Calculated properties

[HSE06] RuAl8Be8Si7N24 [P1]: theoretical band gap Eg = 2.87 eV
[r2SCAN] MnTi16C8As7 [P-6m2], NM calculation: volume per atom = 13.1 Å3/atom
[r2SCAN] strontium calcium oxide Sr5CaO6 [C2/m], (1 3 1) face (remark: on (131), next to O and Sr): dissociative chemisorption energy of H2 with fragments on neighbouring sites at the r²SCAN level = -0.10 eV
[r2SCAN] Hf2Sb3Te [Pnnm]: mass per unit volume = 9.56 g/cm³, formation energy ΔEcp relative to the most competing phases = 115 meV atom⁻¹, cohesive energy of the solid = 4.26 eV atom⁻¹, DOS(EF) = 0.37 per eV per atom
[r2SCAN+rVV10] cesium selenide Cs2Se2 [Immm]: incompressibility = 13 GPa
[r2SCAN] Mo8Ga41 intermetallic [R-3], (10-11) face: surface formation energy = 1.01 J/m^2
[r2SCAN] M'-yttrium tantalate: O vacancy formation energy E_vac at the surface = 6.43 eV
[DD-RSH-CAM with spin-orbit coupling] calcium gallium phosphide Ca3Ga2P4 [C2/c]: theoretical lowest direct band-to-band transition energy minus band gap in DD-RSH-CAM = 0.09 eV
[r2SCAN] CsGdCdS3 [Cmcm]: net magnetization = 0.00 μB/atom
[r2SCAN] La3Pt4Zn4 intermetallic [Immm]: energy cost of the most favourable interchange of two atoms of different species = 1.07 eV
[r2SCAN] Sc8As3Se4 [C2/m]: theoretical band gap Eg = 0.00 eV
[r2SCAN] scandium titanium oxide ScTi2O5 [Cmcm]: theoretical band gap Eg = 0.10 eV
[r2SCAN] silver cadmium gallium telluride AgCdGaTe3 [C2221]: formation energy from the elements = -0.41 eV atom⁻¹
[r2SCAN] FePt2 intermetallic [I41/amd]: net magnetization = 1.34 μB/atom
[r2SCAN] Ca3HoPd4 intermetallic [Im-3m]: mass per unit volume = 6.99 g/cm³, formation energy ΔEcp relative to the most competing phases = 21 meV atom⁻¹, DOS(EF) = 0.30 per eV per atom
[r2SCANh] Be7Cd8SnGe16P32 [I-4]: mass per unit volume = 4.15 g/cm³, formation energy ΔEcp relative to the most competing phases = 77 meV atom⁻¹
[r2SCAN] palladium aluminum silicide Pd4Al3Si [R3], (21-31) face: surface formation energy = 1.45 J/m^2
[r2SCAN+U, scaled to measurement] zinc titanium tantalum oxide ZnTiTa2O8 [P2]: Mn²⁺ luminescence energy from r2SCAN+U = 1.76 eV
[r2SCAN] erbium sulfide Er4S3 [R-3m]: incompressibility = 87 GPa
[r2SCAN] lithium tantalum vanadium oxide Li8Ta7VO24 [P1]: net magnetization = 0.00 μB/atom
[r2SCAN] Sm2C3N6 [R-3c]: mass per unit volume = 3.63 g/cm³, formation energy ΔEcp relative to the most competing phases = 35 meV atom⁻¹
[r2SCAN] calcium copper oxide CaCu2O4 [I41/a], (2 1 1) face (remark: may be polar): surface formation energy = 1.40 J/m^2
[HSE06] RuPb15K8Cs8Cl48 [P-1]: theoretical Eg (direct) = 2.71 eV
[r2SCAN with independent particles and B3LYP's gap, at 589 nm] Al15InCu16Se24S8 [P1], gap: own, wavelength: 589, thickness: 500: refractive index n at 589 nm (below the direct band gap) = 2.56, birefringence Δn at 589 nm for a photon energy below the direct gap = 0.039